Relaxed structures from a DFT study of these cases:
- an O vacancy with added F near the interface of orthorhombic Hf0.5Zr0.5O2(100) on amorphous SiO2
- an O vacancy near the interface of orthorhombic Hf0.5Zr0.5O2(100) on amorphous SiO2

They can include metastable forms and reference structures, such as a clean host or a free molecule. Learned potentials proposed many of the starting structures, and made any amorphous part.

A periodic cell (FHf25O173Si37Zr25, net moment 1 μB), relaxed in r2SCAN:
261
Lattice="11.3069 0 0 0.0483 11.343 0 0 0 25.8547" pbc="T T T"
O 11.18 10.251 0.019
O 2.899 5.983 0.144
O 6.728 1.045 0.156
O 4.968 7.634 0.227
O 7.286 8.831 0.245
O 9.306 1.846 0.26
O 0.378 6.76 0.267
O 2.442 10.882 0.348
O 4.896 4.103 0.384
Zr 9.123 4.091 0.927
Zr 2.413 1.816 0.969
Hf 1.111 4.971 0.976
Hf 3.555 9.256 1.02
Zr 11.293 8.576 1.159
Hf 5.912 2.757 1.345
Zr 4.648 5.815 1.296
Zr 6.826 10.674 1.277
Hf 10.459 0.587 1.435
Hf 8.241 7.363 1.359
O 8.793 10.722 1.737
O 4.25 1.584 1.78
O 10.92 3.663 1.827
O 6.609 6.171 1.832
O 1.862 8.421 1.852
O 7.681 3.3 2.415
O 5.305 10.063 2.398
O 0.924 1.066 2.466
O 2.02 3.377 2.466
O 9.903 7.907 2.523
O 3.168 5.558 2.634
O 8.902 5.584 2.562
O 4.158 7.887 2.644
O 6.476 1.002 2.743
O 11.034 10.207 2.675
O 0.685 6.118 2.916
O 7.479 8.649 2.946
O 5.275 4.033 2.986
O 2.998 10.719 3.03
O 9.775 1.6 3.103
Zr 4.584 0.491 3.62
Zr 0.248 2.833 3.624
Zr 7.059 5.101 3.636
Zr 2.419 7.317 3.611
Zr 9.258 9.678 3.706
Hf 7.938 1.796 4.017
Hf 3.419 4.064 4.016
Hf 10.294 6.286 4.005
Hf 5.647 8.574 3.95
Hf 1.244 10.866 3.982
O 5.811 6.512 4.449
O 3.493 1.976 4.464
O 10.322 4.229 4.512
O 1.234 8.775 4.485
O 8.081 11.08 4.518
O 0.495 1.266 5.041
O 9.563 8.073 5.038
O 5.056 10.321 5.03
O 7.284 3.542 5.051
O 2.744 5.8 5.111
O 1.669 3.541 5.241
O 8.458 5.816 5.209
O 6.175 1.281 5.341
O 3.933 8.07 5.253
O 10.702 10.367 5.27
O 4.675 4.24 5.716
O 0.175 6.506 5.709
O 6.953 8.795 5.663
O 2.461 11.068 5.72
O 9.158 2.002 5.755
Zr 2.295 1.789 6.296
Zr 9.093 4.07 6.299
Zr 4.562 6.334 6.28
Zr 0.064 8.617 6.269
Zr 6.84 10.874 6.291
Hf 10.356 0.62 6.616
Hf 8.111 7.413 6.586
Hf 3.64 9.666 6.614
Hf 5.844 2.865 6.668
Hf 1.352 5.123 6.66
O 6.418 6.22 7.101
O 1.916 8.54 7.122
O 4.123 1.727 7.192
O 10.936 3.964 7.165
O 8.668 10.826 7.169
O 0.813 1.122 7.62
O 9.876 7.948 7.636
O 7.607 3.425 7.722
O 3.132 5.649 7.694
O 5.389 10.226 7.667
O 8.769 5.68 7.84
O 11.025 10.21 7.834
O 4.266 7.972 7.866
O 6.507 1.153 7.996
O 1.976 3.387 7.953
O 0.736 6.26 8.343
O 7.496 8.554 8.323
O 9.745 1.747 8.426
O 5.218 3.945 8.43
O 3.044 10.804 8.382
Zr 6.925 5.218 8.919
Zr 2.49 7.428 8.886
Zr 9.197 9.741 8.893
Zr 4.722 0.636 8.982
Zr 0.156 2.882 8.964
Hf 10.193 6.425 9.181
Hf 1.198 10.831 9.161
Hf 5.686 8.704 9.296
Hf 7.912 1.925 9.363
Hf 3.406 4.036 9.363
O 5.675 6.606 9.687
O 1.193 8.771 9.651
O 10.292 4.361 9.825
O 3.494 1.964 10
O 8.252 11.274 9.965
O 0.584 1.213 10.149
O 9.591 8.158 10.235
O 2.706 5.822 10.269
O 5.129 10.459 10.275
O 7.278 3.705 10.425
O 8.39 5.986 10.397
O 10.689 10.384 10.374
O 3.874 8.203 10.552
O 6.165 1.459 10.665
O 1.573 3.546 10.65
O 7.007 8.957 10.943
O 11.29 6.55 11.027
O 9.151 2.213 11.147
O 4.638 4.294 11.072
O 2.236 10.847 11.136
Zr 2.142 1.571 11.545
Zr 9.025 4.287 11.498
Zr 4.436 6.404 11.468
Zr 0.122 8.673 11.457
Hf 10 0.43 11.684
Zr 6.726 10.967 11.707
Hf 8.226 7.572 11.837
Hf 1.205 5.269 11.878
Hf 5.884 3.051 12.146
O 6.374 6.388 12.165
O 1.82 8.234 12.295
Hf 3.344 9.517 12.303
O 10.831 4.001 12.556
O 8.46 11.13 12.598
O 0.234 1.501 12.681
O 2.98 5.821 12.857
O 9.87 8.213 12.896
O 3.451 1.014 12.977
O 8.772 5.829 12.985
O 10.978 10.348 12.954
O 5.143 10.4 13.11
O 6.063 1.279 13.186
O 7.444 3.823 13.248
O 4.607 7.751 13.202
O 1.855 3.305 13.297
Si 0.242 2.895 13.481
O 7.279 8.315 13.53
O 4.502 3.438 13.607
Si 6.103 7.256 13.582
Si 4.759 0.512 13.81
O 0.768 5.882 13.795
Si 10.321 9.311 14.029
Si 7.825 5.172 14.151
O 2.682 9.886 14.161
Si 2.248 6.149 14.345
Si 3.127 3.529 14.41
O 6.509 6.046 14.633
O 0.286 8.743 14.834
O 11.016 2.748 14.959
O 9.198 9.66 15.142
O 2.852 4.908 15.204
O 2.515 7.472 15.208
Si 1.858 8.961 15.181
O 4.678 0.661 15.438
O 2.777 2.359 15.485
O 8.754 4.992 15.458
O 0.364 0.395 16.06
Si 11.021 1.85 16.309
Si 4.005 1.822 16.386
O 9.483 7.402 16.444
O 4.96 3.144 16.524
Si 9.213 8.996 16.639
O 9.49 1.587 16.727
Si 9.435 5.809 16.692
O 1.786 9.606 16.686
O 10.898 5.178 17.018
Si 0.56 10.544 17.172
O 7.397 2.942 17.277
O 0.469 2.728 17.441
O 10.465 9.72 17.403
O 7.799 9.19 17.451
Si 5.971 3.537 17.721
O 3.562 1.422 17.901
Si 8.51 1.988 17.961
O 8.625 5.515 18.038
Si 0.094 4.128 18.143
O 6.078 5.111 18.09
O 0.905 11.329 18.547
O 7.847 0.629 18.592
Si 7.326 5.759 18.93
Si 7.107 8.896 18.918
O 5.484 2.741 19.037
O 1.318 4.681 19.009
F 10.29 3.858 19.237
O 7.234 7.327 19.196
O 5.52 9.17 19.252
Si 4.16 1.877 19.363
O 1.603 7.15 19.723
O 9.995 0.033 20.025
O 7.941 9.774 20.001
Si 0.294 11.039 20.014
Si 8.449 11.307 19.972
O 4.609 0.562 20.16
Si 1.517 5.639 20.284
O 0.53 9.475 20.25
O 3.244 2.728 20.424
O 7.492 5.029 20.352
O 3.148 9.059 20.597
Si 1.655 8.435 20.703
Si 4.769 8.957 20.698
O 2.907 5.259 20.99
O 0.956 0.572 21.155
O 7.883 0.816 21.224
O 5.205 4.181 21.289
O 5.193 7.544 21.373
Si 3.649 3.925 21.484
O 0.391 5.6 21.473
Si 6.696 4.59 21.681
Si 4.693 0.265 21.756
O 5.245 10.079 21.779
O 1.165 7.986 22.185
O 7.442 3.282 22.255
O 3.251 0.43 22.41
Si 7.264 1.688 22.406
O 5.703 1.272 22.521
Si 1.68 0.703 22.58
O 6.574 5.8 22.755
Si 0.545 6.59 22.77
Si 5.513 7.023 22.876
O 3.386 3.692 23.069
O 1.397 2.17 23.199
O 10.472 6.659 23.613
O 4.161 6.625 23.654
O 1.198 10.943 23.657
O 8.074 1.336 23.77
O 1.681 6.131 23.811
O 6.218 8.202 23.753
Si 2.53 2.861 24.169
Si 2.869 6.893 24.632
O 3.322 1.724 24.984
O 2.697 8.43 25.116
Si 10.23 6.398 25.222
Si 5.903 8.66 25.25
Si 7.925 1.868 25.266
Si 1.129 11.089 25.251
O 1.895 3.571 25.535
O 10.714 4.763 25.527
O 7.445 3.376 25.616
O 5.221 10.084 25.622
O 0.592 1.209 25.794
O 8.665 5.864 25.778
O 9.708 7.944 25.798

A periodic cell (FHf25O173Si37Zr25, charge -1), relaxed in r2SCAN:
261
Lattice="11.3069 0 0 0.0483 11.343 0 0 0 25.8547" pbc="T T T"
O 11.178 10.262 0.033
O 6.724 1.053 0.156
O 2.87 5.993 0.178
O 4.943 7.642 0.227
O 7.26 8.829 0.236
O 9.297 1.864 0.274
O 0.33 6.756 0.314
O 4.871 4.099 0.403
O 2.439 10.901 0.381
Zr 9.109 4.106 0.933
Hf 1.084 4.95 0.927
Zr 2.421 1.831 0.952
Hf 3.549 9.273 1.044
Zr 11.292 8.59 1.173
Zr 4.645 5.825 1.292
Zr 6.829 10.679 1.267
Hf 10.462 0.602 1.432
Hf 5.913 2.764 1.356
Hf 8.233 7.386 1.377
O 8.796 10.727 1.73
O 4.253 1.583 1.777
O 10.912 3.667 1.82
O 6.601 6.18 1.839
O 1.854 8.433 1.879
O 7.693 3.311 2.424
O 2.028 3.41 2.436
O 5.319 10.081 2.405
O 0.935 1.083 2.464
O 9.91 7.918 2.541
O 8.901 5.6 2.569
O 6.486 1.015 2.74
O 3.227 5.583 2.679
O 4.159 7.915 2.651
O 11.038 10.225 2.681
O 0.707 6.112 2.932
O 7.483 8.664 2.949
O 5.295 4.016 3.003
O 3.01 10.72 3.037
O 9.785 1.606 3.107
Zr 4.598 0.504 3.619
Zr 0.266 2.849 3.615
Zr 7.065 5.112 3.643
Zr 2.423 7.324 3.618
Zr 9.268 9.691 3.713
Hf 7.95 1.81 4.016
Hf 3.433 4.076 4.024
Hf 10.311 6.295 4.004
Hf 5.65 8.589 3.955
Hf 1.254 10.881 3.983
O 3.494 1.983 4.454
O 10.331 4.234 4.505
O 5.823 6.528 4.453
O 1.242 8.791 4.494
O 8.088 11.094 4.514
O 0.507 1.284 5.038
O 9.575 8.089 5.044
O 5.066 10.336 5.034
O 7.298 3.556 5.058
O 2.753 5.814 5.131
O 1.681 3.556 5.23
O 8.473 5.828 5.209
O 6.184 1.295 5.331
O 3.946 8.083 5.256
O 10.714 10.383 5.271
O 4.687 4.251 5.715
O 0.184 6.517 5.712
O 6.966 8.809 5.662
O 2.47 11.08 5.721
O 9.167 2.011 5.756
Zr 2.311 1.804 6.292
Zr 9.113 4.084 6.298
Zr 4.579 6.35 6.285
Zr 0.078 8.633 6.273
Zr 6.857 10.891 6.29
Hf 10.373 0.636 6.616
Hf 8.129 7.427 6.585
Hf 3.655 9.683 6.615
Hf 5.866 2.879 6.665
Hf 1.371 5.139 6.661
O 6.44 6.228 7.094
O 1.934 8.553 7.12
O 4.142 1.736 7.182
O 10.956 3.973 7.159
O 8.688 10.834 7.158
O 0.835 1.135 7.617
O 9.896 7.959 7.635
O 7.633 3.437 7.72
O 3.156 5.661 7.7
O 5.41 10.24 7.666
O 8.792 5.693 7.835
O 11.043 10.226 7.834
O 1.999 3.4 7.938
O 4.287 7.986 7.857
O 6.531 1.168 7.977
O 0.76 6.274 8.34
O 7.517 8.565 8.314
O 9.771 1.756 8.421
O 5.245 3.954 8.42
O 3.065 10.816 8.379
Zr 6.953 5.229 8.917
Zr 2.512 7.447 8.887
Zr 9.214 9.755 8.894
Zr 4.751 0.652 8.977
Zr 0.184 2.897 8.962
Hf 10.217 6.439 9.181
Hf 1.22 10.848 9.16
Hf 5.708 8.72 9.292
Hf 7.938 1.937 9.357
Hf 3.43 4.055 9.354
O 1.211 8.789 9.643
O 5.702 6.621 9.67
O 10.319 4.372 9.816
O 8.251 11.281 9.934
O 3.522 1.98 9.981
O 0.612 1.231 10.145
O 9.617 8.173 10.227
O 2.732 5.841 10.26
O 5.147 10.475 10.273
O 7.313 3.718 10.414
O 8.42 5.996 10.391
O 10.709 10.405 10.375
O 3.901 8.219 10.532
O 6.187 1.475 10.636
O 1.607 3.564 10.627
O 7.033 8.969 10.926
O 11.319 6.566 11.02
O 9.178 2.219 11.142
O 4.667 4.312 11.051
O 2.262 10.866 11.13
Zr 2.186 1.588 11.541
Zr 9.059 4.298 11.504
Zr 4.464 6.423 11.453
Zr 0.151 8.691 11.46
Hf 10.054 0.452 11.698
Zr 6.761 10.984 11.691
Hf 8.255 7.583 11.83
Hf 1.242 5.288 11.869
Hf 5.921 3.07 12.13
O 6.399 6.407 12.145
O 1.858 8.253 12.271
Hf 3.383 9.541 12.303
O 10.884 4.009 12.534
O 8.496 11.136 12.57
O 0.294 1.52 12.669
O 3.019 5.846 12.838
O 9.897 8.226 12.878
O 3.51 1.029 12.958
O 8.795 5.843 12.973
O 11.001 10.36 12.959
O 5.19 10.417 13.106
O 6.116 1.294 13.153
O 7.478 3.842 13.219
O 4.638 7.78 13.177
O 1.932 3.321 13.262
Si 0.316 2.919 13.472
O 7.306 8.329 13.512
O 4.566 3.463 13.591
Si 6.129 7.272 13.565
Si 4.818 0.535 13.803
O 0.814 5.888 13.783
Si 10.345 9.31 14.032
Si 7.848 5.184 14.149
O 2.713 9.904 14.146
Si 2.293 6.162 14.336
Si 3.19 3.547 14.402
O 6.519 6.057 14.607
O 0.328 8.731 14.791
O 11.169 2.784 14.954
O 9.216 9.625 15.138
O 2.921 4.931 15.18
O 2.565 7.492 15.181
Si 1.887 8.972 15.167
O 4.764 0.697 15.422
O 8.761 4.993 15.442
O 2.879 2.383 15.478
O 0.326 0.355 16.021
Si 11.008 1.839 16.277
Si 4.104 1.858 16.395
O 9.598 7.365 16.383
O 9.411 1.654 16.463
O 5.067 3.163 16.58
Si 9.245 8.931 16.63
Si 9.401 5.786 16.733
O 1.799 9.604 16.664
Si 0.556 10.533 17.148
O 10.696 4.994 17.224
O 7.507 3.196 17.416
O 7.814 9.083 17.435
O 10.473 9.69 17.391
O 0.366 2.601 17.51
Si 6.023 3.605 17.825
O 3.643 1.4 17.881
Si 8.839 2.349 17.853
O 8.38 5.754 17.947
O 5.95 5.176 18.268
Si 10.78 3.778 18.398
O 0.919 11.271 18.539
O 8.189 1.048 18.649
Si 7.076 8.936 18.908
Si 7.24 5.868 19.033
O 5.54 2.708 19.084
O 5.446 9.066 19.163
O 0.873 4.178 19.266
Si 4.215 1.832 19.357
O 7.278 7.43 19.43
F 9.888 4.406 19.656
O 1.254 6.828 19.672
O 7.755 10.057 19.849
Si 8.481 0.134 19.924
Si 0.329 10.884 19.988
O 4.646 0.488 20.122
O 0.524 9.302 20.102
O 10.089 11.214 20.106
Si 1.185 5.324 20.312
O 3.282 2.629 20.434
O 7.432 5.085 20.429
O 3.064 8.689 20.374
Si 1.538 8.153 20.55
Si 4.668 8.771 20.58
O 2.674 5.117 20.931
O 1.024 0.363 21.151
O 8.033 0.93 21.241
O 5.09 4.311 21.251
O 5.159 7.42 21.343
Si 3.565 3.898 21.436
Si 4.688 0.136 21.702
Si 6.59 4.611 21.708
O 0.241 5.419 21.657
O 5.048 9.904 21.687
O 1.114 7.857 22.096
O 7.247 3.266 22.3
O 3.29 0.399 22.42
Si 7.257 1.664 22.405
O 5.77 1.037 22.498
Si 1.711 0.611 22.567
O 6.494 5.767 22.85
Si 0.481 6.531 22.799
Si 5.449 7.006 22.88
O 3.356 3.663 23.041
O 1.392 2.086 23.162
O 4.084 6.66 23.665
O 10.421 6.72 23.655
O 6.153 8.214 23.735
O 1.239 10.884 23.685
O 8.081 1.369 23.78
O 1.608 6.146 23.889
Si 2.501 2.825 24.125
Si 2.814 6.911 24.664
O 3.31 1.72 24.975
Si 10.194 6.423 25.242
O 2.644 8.444 25.166
Si 5.874 8.666 25.239
Si 7.92 1.886 25.271
Si 1.137 11.086 25.264
O 1.863 3.561 25.485
O 10.681 4.771 25.512
O 7.431 3.39 25.637
O 5.201 10.091 25.63
O 0.59 1.212 25.788
O 8.642 5.885 25.8
O 9.685 7.974 25.83

A periodic cell (FHf25O173Si37Zr25, net moment 1 μB), relaxed in r2SCAN:
261
Lattice="11.3069 0 0 0.0483 11.343 0 0 0 25.8547" pbc="T T T"
O 11.178 10.269 0.022
O 6.728 1.054 0.147
O 2.878 6 0.165
O 4.945 7.647 0.23
O 7.265 8.835 0.249
O 9.302 1.858 0.258
O 0.348 6.771 0.299
O 4.886 4.112 0.391
O 2.439 10.907 0.356
Zr 9.112 4.103 0.929
Zr 2.416 1.835 0.957
Hf 1.092 4.971 0.959
Hf 3.547 9.284 1.046
Zr 11.29 8.599 1.171
Hf 5.911 2.766 1.344
Zr 4.644 5.829 1.297
Zr 6.829 10.687 1.273
Hf 10.459 0.604 1.433
Hf 8.233 7.384 1.381
O 8.794 10.729 1.735
O 4.251 1.588 1.773
O 10.913 3.67 1.821
O 6.599 6.186 1.843
O 1.855 8.434 1.87
O 7.684 3.31 2.414
O 5.315 10.076 2.404
O 0.931 1.08 2.462
O 2.022 3.4 2.451
O 9.909 7.918 2.541
O 8.898 5.597 2.571
O 6.48 1.015 2.74
O 3.197 5.575 2.66
O 4.155 7.908 2.654
O 11.035 10.226 2.679
O 0.695 6.113 2.927
O 5.284 4.026 2.993
O 7.483 8.66 2.958
O 3.004 10.72 3.024
O 9.778 1.61 3.104
Zr 4.591 0.501 3.618
Zr 0.256 2.845 3.62
Zr 7.059 5.109 3.642
Zr 2.42 7.323 3.618
Zr 9.264 9.689 3.715
Hf 7.943 1.806 4.017
Hf 3.426 4.072 4.021
Hf 10.3 6.294 4.009
Hf 5.647 8.584 3.957
Hf 1.25 10.877 3.981
O 3.491 1.98 4.457
O 10.326 4.234 4.511
O 5.816 6.522 4.457
O 1.237 8.787 4.492
O 8.084 11.092 4.52
O 0.5 1.277 5.037
O 9.567 8.084 5.048
O 5.059 10.332 5.032
O 7.29 3.551 5.055
O 2.748 5.809 5.124
O 1.674 3.55 5.239
O 8.465 5.824 5.215
O 6.178 1.29 5.338
O 3.938 8.078 5.259
O 10.708 10.378 5.272
O 4.681 4.246 5.717
O 0.179 6.514 5.714
O 6.957 8.804 5.67
O 2.467 11.075 5.718
O 9.161 2.009 5.758
Zr 2.302 1.796 6.294
Zr 9.101 4.078 6.301
Zr 4.569 6.343 6.285
Zr 0.07 8.626 6.273
Zr 6.847 10.884 6.292
Hf 10.361 0.629 6.616
Hf 8.119 7.421 6.59
Hf 3.647 9.675 6.615
Hf 5.853 2.873 6.668
Hf 1.359 5.131 6.663
O 6.427 6.225 7.104
O 1.923 8.55 7.126
O 4.131 1.734 7.19
O 10.943 3.969 7.167
O 8.675 10.831 7.172
O 0.82 1.128 7.614
O 9.885 7.954 7.643
O 7.617 3.431 7.725
O 3.141 5.654 7.7
O 5.398 10.233 7.668
O 8.778 5.687 7.847
O 11.031 10.217 7.835
O 4.275 7.978 7.865
O 6.519 1.159 7.993
O 1.984 3.392 7.952
O 0.744 6.265 8.347
O 7.506 8.561 8.327
O 9.755 1.753 8.429
O 5.23 3.951 8.43
O 3.054 10.812 8.381
Zr 6.936 5.223 8.921
Zr 2.498 7.434 8.887
Zr 9.208 9.744 8.896
Zr 4.734 0.642 8.98
Zr 0.166 2.888 8.965
Hf 10.203 6.43 9.188
Hf 1.208 10.835 9.158
Hf 5.696 8.71 9.295
Hf 7.923 1.932 9.363
Hf 3.416 4.044 9.36
O 5.686 6.612 9.685
O 1.199 8.774 9.653
O 10.303 4.365 9.834
O 3.51 1.972 9.996
O 8.268 11.281 9.972
O 0.603 1.219 10.138
O 9.601 8.164 10.242
O 2.714 5.828 10.269
O 5.138 10.464 10.276
O 7.291 3.711 10.427
O 8.403 5.989 10.409
O 10.702 10.389 10.376
O 3.883 8.208 10.544
O 6.176 1.463 10.655
O 1.587 3.549 10.653
O 7.02 8.962 10.944
O 11.301 6.556 11.032
O 4.651 4.303 11.064
O 2.249 10.851 11.131
O 9.159 2.218 11.154
Zr 2.16 1.571 11.539
Zr 9.036 4.292 11.51
Zr 4.447 6.411 11.46
Zr 0.135 8.678 11.462
Hf 10.006 0.431 11.684
Zr 6.742 10.972 11.702
Hf 8.239 7.577 11.845
Hf 1.217 5.272 11.876
Hf 5.895 3.055 12.134
O 6.384 6.4 12.162
O 1.836 8.241 12.293
Hf 3.362 9.523 12.297
O 10.845 4.002 12.561
O 8.47 11.134 12.607
O 0.255 1.499 12.659
O 2.997 5.817 12.849
O 9.886 8.211 12.904
O 3.471 1.016 12.974
O 8.775 5.832 13.006
O 10.984 10.352 12.962
O 5.163 10.404 13.106
O 6.082 1.284 13.176
O 7.442 3.829 13.25
O 4.612 7.767 13.186
O 1.871 3.298 13.306
Si 0.259 2.885 13.472
O 7.287 8.323 13.534
O 4.522 3.443 13.598
Si 6.106 7.27 13.576
Si 4.781 0.516 13.804
O 0.788 5.88 13.796
Si 10.342 9.306 14.039
Si 7.807 5.179 14.158
O 2.706 9.892 14.157
Si 2.271 6.146 14.338
Si 3.151 3.533 14.407
O 6.488 6.056 14.627
O 0.317 8.74 14.83
O 11.017 2.694 14.937
O 2.88 4.911 15.2
O 2.552 7.469 15.191
Si 1.892 8.954 15.172
O 9.225 9.638 15.165
O 4.717 0.667 15.431
O 2.838 2.375 15.5
O 8.692 4.983 15.492
O 0.39 0.323 16.032
Si 11.044 1.775 16.274
Si 4.075 1.838 16.387
O 9.532 7.362 16.428
O 5.064 3.136 16.543
O 9.525 1.524 16.705
Si 9.424 5.774 16.713
Si 9.255 8.95 16.654
O 1.833 9.566 16.688
O 10.845 5.05 17.014
Si 7.989 1.476 17.167
Si 0.603 10.498 17.171
O 0.511 2.638 17.397
O 7.522 3.025 17.375
O 10.51 9.672 17.413
O 7.847 9.152 17.481
Si 6.049 3.561 17.762
O 3.624 1.429 17.893
Si 11.23 3.944 18.135
O 6.13 5.136 18.137
O 8.667 5.583 18.108
O 0.959 11.29 18.537
O 7.847 0.694 18.575
F 9.987 3.445 18.975
Si 7.365 5.787 19
Si 7.13 8.906 18.952
O 5.535 2.746 19.058
O 0.984 4.513 19.18
O 5.522 9.133 19.236
O 7.283 7.352 19.302
Si 4.209 1.877 19.359
O 1.419 7.054 19.71
Si 8.418 0.04 19.93
O 10.011 0.06 19.941
O 7.918 9.859 20.003
Si 0.298 11.023 19.987
O 4.643 0.55 20.144
O 0.496 9.451 20.231
Si 1.33 5.562 20.332
O 3.272 2.717 20.406
O 7.512 5.042 20.416
O 3.104 8.929 20.483
Si 1.59 8.364 20.651
Si 4.723 8.89 20.652
O 2.764 5.209 20.961
O 0.937 0.545 21.15
O 7.938 0.911 21.186
O 5.147 4.303 21.241
O 5.162 7.5 21.365
Si 3.611 3.941 21.455
O 0.273 5.576 21.573
Si 4.679 0.222 21.734
Si 6.644 4.618 21.706
O 5.145 10.014 21.749
O 1.147 7.966 22.163
O 7.322 3.287 22.299
O 3.241 0.439 22.379
Si 7.255 1.684 22.399
O 5.725 1.172 22.519
Si 1.671 0.7 22.567
O 6.535 5.806 22.804
Si 0.5 6.613 22.812
Si 5.473 7.031 22.887
O 3.386 3.694 23.046
O 1.393 2.173 23.177
O 4.115 6.65 23.663
O 10.433 6.729 23.653
O 6.176 8.225 23.749
O 1.204 10.949 23.66
O 8.083 1.35 23.76
O 1.639 6.159 23.852
Si 2.523 2.869 24.148
Si 2.838 6.919 24.658
O 3.316 1.736 24.969
O 2.664 8.454 25.144
Si 10.203 6.426 25.249
Si 7.925 1.879 25.257
Si 5.88 8.674 25.254
Si 1.129 11.104 25.252
O 1.885 3.586 25.51
O 10.694 4.782 25.52
O 7.441 3.386 25.614
O 5.205 10.099 25.632
O 0.59 1.227 25.789
O 8.648 5.885 25.798
O 9.689 7.973 25.83
